Rb2CuMgF6 (Pmmm) / r²SCAN+U / nearest neighbours (Cu–F): 1.98 Å / nearest neighbours (Mg–F): 1.98 Å / nearest neighbours (Rb–F): 2.84 Å
ScNi2B (P6222) / r2SCAN / nearest neighbours (Ni–B): 1.92 Å / nearest neighbours (Sc–B): 2.70 Å
Cs2CeCl8 (C2/m) / r²SCAN+rVV10 / nearest neighbours (Cl–Cl): 2.03 Å / nearest neighbours (Ce–Cl): 2.59 Å / nearest neighbours (Cs–Cl): 3.49 Å
Yb3Ga8 (Immm) / r2SCAN / nearest neighbours (Ga–Ga): 2.43 Å / nearest neighbours (Yb–Ga): 3.15 Å
PbCoPtO6 (P-31c) / r²SCAN+U / nearest neighbours (Co–O): 1.89 Å / nearest neighbours (Pt–O): 1.96 Å / nearest neighbours (Pb–O): 2.22 Å
La2Ir2Si (C2/c) / r2SCAN / nearest neighbours (Ir–Si): 2.48 Å / nearest neighbours (La–Ir): 3.03 Å
Ta3NbGa2B2 (P3m1) / r2SCAN / nearest neighbours (Ta–B): 2.22 Å / nearest neighbours (Nb–B): 2.23 Å / nearest neighbours (Ta–Ga): 2.81 Å / nearest neighbours (Nb–Ga): 2.82 Å
Rb2NpCl2F4 (C2/m) / r²SCAN+rVV10 / nearest neighbours (Np–F): 2.14 Å / nearest neighbours (Np–Cl): 2.66 Å / nearest neighbours (Rb–F): 2.84 Å
CsHg2MnBr8 (P-1) / r²SCAN+U+rVV10 / nearest neighbours (Mn–Br): 2.42 Å / nearest neighbours (Hg–Br): 2.57 Å / nearest neighbours (Cs–Br): 3.74 Å
D019 Fe3Ga / r2SCAN / nearest neighbours (Fe–Fe): 2.47 Å / nearest neighbours (Fe–Ga): 2.58 Å
LaAlSe2 (Pm) / r2SCAN / nearest neighbours (Al–Se): 2.44 Å / nearest neighbours (La–Se): 3.10 Å
BaPuCl5 (C2/c) / r²SCAN+U / nearest neighbours (Pu–Cl): 2.67 Å / nearest neighbours (Ba–Cl): 3.02 Å
CaZr3Rh4 (R-3m) / r2SCAN / nearest neighbours (Zr–Rh): 2.65 Å / nearest neighbours (Ca–Rh): 2.96 Å
Ba2Mo15Se19 (R-3c) / r2SCAN / nearest neighbours (Mo–Se): 2.54 Å / nearest neighbours (Ba–Se): 3.30 Å
SrNi10P6 (Cmce) / r2SCAN / nearest neighbours (Ni–P): 2.16 Å / nearest neighbours (Sr–P): 3.18 Å
Ba6Ni2In (Immm) / r2SCAN / nearest neighbours (Ni–Ni): 2.28 Å / nearest neighbours (Ba–Ni): 3.14 Å / nearest neighbours (Ba–In): 3.46 Å
RbCl (Pm-3m) / r²SCAN+rVV10 / nearest neighbours (Rb–Cl): 3.37 Å
YPt9Al2 (P4/mmm) / r2SCAN / nearest neighbours (Pt–Al): 2.73 Å / nearest neighbours (Pt–Pt): 2.73 Å / nearest neighbours (Y–Pt): 2.81 Å
Ra2AgIO6 (Fm-3m) / r2SCAN / nearest neighbours (I–O): 1.90 Å / nearest neighbours (Ag–O): 2.39 Å / nearest neighbours (Ra–O): 3.04 Å
YPtAsO (P4/nmm) / r2SCAN / nearest neighbours (Y–O): 2.29 Å / nearest neighbours (Pt–As): 2.49 Å
CaLaGa3S7 (P21) / r2SCAN / nearest neighbours (Ga–S): 2.20 Å / nearest neighbours (Ca–S): 2.82 Å / nearest neighbours (La–S): 2.90 Å
ZrTi2CuN (P4/mmm) / r2SCAN / nearest neighbours (Ti–N): 2.03 Å / nearest neighbours (Zr–N): 2.22 Å / nearest neighbours (Zr–Cu): 2.88 Å
POF (P21) / r²SCAN+rVV10 / nearest neighbours (P–F): 1.59 Å / nearest neighbours (P–O): 1.61 Å
La2P3 (R-3m) / r2SCAN / nearest neighbours (P–P): 2.44 Å / nearest neighbours (La–P): 3.02 Å